First-principles data

ReO3-type WO<sub>3</sub>, uniaxially strained by -1.6% along [001] | WC | computed bandgap energy: 0.38 eV; vs observed: unstrained WO3 (P21/c): band gap = 2.6 eV
InGe in I-4m2 | LDA | near-Fermi-level density of states (DOS, window half-width ≈ 0.2 eV): 0.475 states/eV per atom | mean Fermi speed: 10.72 10⁵ m/s